Simulation summary

Compound & Case & Method & Remark & Result \\
\hline
Hf in place of one Rh atom 2.2 Å below the Rh(111) surface & - & BEEF-vdW on rescaled rev-vdW-DF2 geometries & the same calculation in rev-vdW-DF2 missed its lab check on pure metals & substitution energy (Hf taken from solid Hf, Rh returned to solid Rh) -3.00 eV; segregation energy (from the like site 4.3 Å deep, negative if this site is favored) -0.55 eV \\
substitutional Br at the Al site 4.2 Å below the Al/Ru-terminated RuAl(110) surface & - & r2SCAN+rVV10 on rescaled rev-vdW-DF2 geometries & the same calculation in rev-vdW-DF2 missed its lab check on pure metals; the slab may have a lower magnetic state & substitution energy (Br taken from gaseous HBr minus ½ H2, Al returned to solid Al) 4.72 eV \\
substitutional Ag at a site 2.1 Å below the Mo(110) surface & - & BEEF-vdW on rescaled rev-vdW-DF2 geometries & the same calculation in rev-vdW-DF2 missed its lab check on pure metals & substitution energy (Ag taken from solid Ag, Mo returned to solid Mo) 2.09 eV; segregation energy (from the like site 4.4 Å deep, negative if this site is favored) 0.09 eV \\
N in place of one Si atom 4.2 Å below the Si-terminated TaSi2(10-12) surface & N relaxes off the site & RPBE on rescaled rev-vdW-DF2 geometries & the same calculation in rev-vdW-DF2 missed its lab check on pure metals & substitution energy (N taken from gaseous NH3 minus 3/2 H2, Si returned to solid Si) 3.36 eV \\